Calculated properties

| Compound | Space group | Theory | ε2 at 0.5 eV excluding the intraband (Drude) term | ε2 at 0.75 eV excluding the intraband (Drude) term | ε2 at 1 eV excluding the intraband (Drude) term | ε2 at 1.25 eV excluding the intraband (Drude) term | ε2 at 1.5 eV excluding the intraband (Drude) term | ε2 at 2 eV excluding the intraband (Drude) term |
|---|---|---|---|---|---|---|---|---|
| intermetallic Ba3InBi | #12 | r2SCAN+rVV10 | 16 | 14 | 16 | 15 | 14 | 11 |